crystal; symmetry; theory; result
B4 Hf2 Mo3; Pnma, orthorhombic; r²SCAN; "plasma frequency 1.91 eV; square root of the mean-square Fermi velocity 2.86 ×10⁵ m/s; product of electrical resistivity ρ and carrier mean free path λ 40.8 ×10⁻¹⁶ Ω m²; minimum plasma energy ħω_p 1.79 eV; max. plasma freq. 2.00 eV; ρ × λ (best axis) 38.4 ×10⁻¹⁶ Ω m²"
Ca2 Ir4 Si3 Zn1; P-4m2, tetragonal; r²SCAN; "plasma frequency 3.72 eV; square root of the mean-square Fermi velocity 5.43 ×10⁵ m/s; product of electrical resistivity ρ and carrier mean free path λ 19.6 ×10⁻¹⁶ Ω m²; minimum plasma energy ħω_p 3.13 eV; max. plasma freq. 3.99 eV; ρ × λ (best axis) 16.9 ×10⁻¹⁶ Ω m²"
Bi1 Sc5 Si2; I4/mcm, tetragonal; r²SCAN; "plasma frequency 1.89 eV; square root of the mean-square Fermi velocity 2.06 ×10⁵ m/s; product of electrical resistivity ρ and carrier mean free path λ 31.5 ×10⁻¹⁶ Ω m²; minimum plasma energy ħω_p 1.72 eV; max. plasma freq. 1.96 eV; ρ × λ (best axis) 30.0 ×10⁻¹⁶ Ω m²"
La2CoNi3; R-3m; r²SCAN; "plasma frequency 2.82 eV; square root of the mean-square Fermi velocity 2.79 ×10⁵ m/s; product of electrical resistivity ρ and carrier mean free path λ 18.6 ×10⁻¹⁶ Ω m²; minimum plasma energy ħω_p 2.79 eV; max. plasma freq. 2.87 eV; ρ × λ (best axis) 17.7 ×10⁻¹⁶ Ω m²"
Fe2Pd6B; Fm-3m; r²SCAN; "plasma frequency 2.73 eV; square root of the mean-square Fermi velocity 3.74 ×10⁵ m/s; product of electrical resistivity ρ and carrier mean free path λ 25.9 ×10⁻¹⁶ Ω m²"
Mn4Al3; C2/m; r²SCAN; "plasma frequency 3.05 eV; square root of the mean-square Fermi velocity 2.56 ×10⁵ m/s; product of electrical resistivity ρ and carrier mean free path λ 15.1 ×10⁻¹⁶ Ω m²; minimum plasma energy ħω_p 2.27 eV; max. plasma freq. 3.72 eV; ρ × λ (best axis) 10.2 ×10⁻¹⁶ Ω m²"
B2 Mg2 Ni5 Zn1; P4/mbm, tetragonal; r²SCAN; "plasma frequency 3.94 eV; square root of the mean-square Fermi velocity 3.93 ×10⁵ m/s; product of electrical resistivity ρ and carrier mean free path λ 14.4 ×10⁻¹⁶ Ω m²; minimum plasma energy ħω_p 3.28 eV; max. plasma freq. 5.02 eV; ρ × λ (best axis) 9.66 ×10⁻¹⁶ Ω m²"
Rh3 Si7 Sr1; R-3c, rhombohedral; r²SCAN; "plasma frequency 2.43 eV; square root of the mean-square Fermi velocity 3.65 ×10⁵ m/s; product of electrical resistivity ρ and carrier mean free path λ 32.1 ×10⁻¹⁶ Ω m²; minimum plasma energy ħω_p 2.03 eV; max. plasma freq. 2.61 eV; ρ × λ (best axis) 27.6 ×10⁻¹⁶ Ω m²"
1T-ZrTe2; P-3m1, trigonal; r2SCAN+rVV10; "plasma frequency 1.67 eV; square root of the mean-square Fermi velocity 4.07 ×10⁵ m/s; product of electrical resistivity ρ and carrier mean free path λ 77.2 ×10⁻¹⁶ Ω m²; minimum plasma energy ħω_p 1.08 eV; max. plasma freq. 1.90 eV; ρ × λ (best axis) 62.5 ×10⁻¹⁶ Ω m²"
Bi1 In2 Mo1 O8; Cmmm, orthorhombic; r²SCAN; "plasma frequency 2.88 eV; square root of the mean-square Fermi velocity 5.74 ×10⁵ m/s; product of electrical resistivity ρ and carrier mean free path λ 35.9 ×10⁻¹⁶ Ω m²; minimum plasma energy ħω_p 0.11 eV; max. plasma freq. 3.82 eV; ρ × λ (best axis) 23.3 ×10⁻¹⁶ Ω m²"
B2 Dy1 Ru1; Pnma, orthorhombic; r²SCAN; "plasma frequency 2.24 eV; square root of the mean-square Fermi velocity 1.91 ×10⁵ m/s; product of electrical resistivity ρ and carrier mean free path λ 20.7 ×10⁻¹⁶ Ω m²; minimum plasma energy ħω_p 2.16 eV; max. plasma freq. 2.34 eV; ρ × λ (best axis) 19.7 ×10⁻¹⁶ Ω m²"
Rh1 Si1 Y1; P2_1/c, monoclinic; r²SCAN; "plasma frequency 2.19 eV; square root of the mean-square Fermi velocity 2.97 ×10⁵ m/s; product of electrical resistivity ρ and carrier mean free path λ 32.9 ×10⁻¹⁶ Ω m²; minimum plasma energy ħω_p 1.96 eV; max. plasma freq. 2.45 eV; ρ × λ (best axis) 26.1 ×10⁻¹⁶ Ω m²"
Ag1 Au8 Ga2; C2/m, monoclinic; r²SCAN; "plasma frequency 5.63 eV; square root of the mean-square Fermi velocity 9.47 ×10⁵ m/s; product of electrical resistivity ρ and carrier mean free path λ 15.7 ×10⁻¹⁶ Ω m²; minimum plasma energy ħω_p 4.97 eV; max. plasma freq. 6.49 eV; ρ × λ (best axis) 12.6 ×10⁻¹⁶ Ω m²"
Pd4 Pu3; R-3, rhombohedral; r²SCAN; "plasma frequency 2.17 eV; square root of the mean-square Fermi velocity 2.28 ×10⁵ m/s; product of electrical resistivity ρ and carrier mean free path λ 30.6 ×10⁻¹⁶ Ω m²; minimum plasma energy ħω_p 1.87 eV; max. plasma freq. 2.68 eV; ρ × λ (best axis) 22.7 ×10⁻¹⁶ Ω m²"
Hf1 N1 Ta1; P3m1, trigonal; r²SCAN; "plasma frequency 3.59 eV; square root of the mean-square Fermi velocity 5.88 ×10⁵ m/s; product of electrical resistivity ρ and carrier mean free path λ 24.0 ×10⁻¹⁶ Ω m²; minimum plasma energy ħω_p 3.29 eV; max. plasma freq. 4.12 eV; ρ × λ (best axis) 19.8 ×10⁻¹⁶ Ω m²"
Al1 Cu1; Pnma, orthorhombic; r²SCAN; "plasma frequency 6.74 eV; square root of the mean-square Fermi velocity 10.7 ×10⁵ m/s; product of electrical resistivity ρ and carrier mean free path λ 12.1 ×10⁻¹⁶ Ω m²; minimum plasma energy ħω_p 6.53 eV; max. plasma freq. 7.04 eV; ρ × λ (best axis) 10.9 ×10⁻¹⁶ Ω m²"